First-principles data

With HSE06 hybrid DFT, we obtain for substitutional N at the C site near the interface between SiO₂ and the polar faces of 4H-SiC (3.9 Å into the 4H-SiC from interface 1, the Si face, (0001), of 4H-SiC against SiO2) (remark: one site in one model; one charge is only metastable; this method missed its lab check) a Fermi level above the 4H-SiC VBM at which charge states +1 and 0 have equal formation energy of 3.29 eV and a Fermi level above the 4H-SiC VBM at which charge states +1 and -1 have equal formation energy of 3.18 eV.